crystal  space group  case  theory  result
AlB2-type niobium diboride  P6/mmm  -  PBE  DOS near EF (about ±0.2 eV) 0.357 states/eV per atom; mean Fermi speed 8.038 10⁵ m/s
WN (tungsten mononitride)  P6_3mc  -  PBEsol  DOS near EF (about ±0.2 eV) 0.669 states/eV per atom; mean Fermi speed 4.051 10⁵ m/s
CoCu  P-6m2  -  PBEsol  DOS near EF (about ±0.2 eV) 1.034 states/eV per atom; mean Fermi speed 3.099 10⁵ m/s; spin polarisation of the electronic states near the Fermi level -66.55 %; maximum site-projected spin moment 1.647 μB
NbTaAl6  P4/mmm  at 16 GPa  r2SCAN+SOC  DOS near EF (about ±0.2 eV) 0.121 states/eV per atom